PBEsol ΔSCF on r2SCAN+rVV10 geometries gives a surface Hf atom (bonded to 5 O and H; 0.9 Å below the adsorbate-free surface's top heavy atom) beside intact adsorbed GeH4 on clean monoclinic HfO2(001) slab (areal coverage of 0.95 per square nanometer) (remark: its lab check passed, but had no case like this; the surface is metastable, as it has a lower form; its calibration, in a metal, may not carry over; at best metastable, as a reacted form is lower; less sure for a transition metal in a compound) a core-level Hf 4f7/2 binding energy (from the vacuum level of the adsorbate-free surface, calibrated to one measured line) of 21.77 eV.